| Formula | Symmetry | Method | Remark | Result |
|---|---|---|---|---|
| I41md NbP(001) on P4/mmm TiAlN2(001) [rock salt (100)] | - | r2SCAN+rVV10 | the work of separation and contact potential missed their lab checks | work of separation 2.04 J/m² |
| monoclinic IrZn | #12 | r2SCAN | - | field gradient Vzz (Ir) 5.57 ×10²¹ V/m²; field gradient's asymmetry (Ir) 0.44; quadrupole coupling size (Ir) 110 MHz; highest NQR line (Ir) 56.7 MHz |